Computed values

## Al₄CdAs₄Te (#160)
LDA results
computed band-gap energy: 0.65 eV

## Al₃As₂Sb (#119)
LDA results
average volume per atom: 24.3 Å³ per atom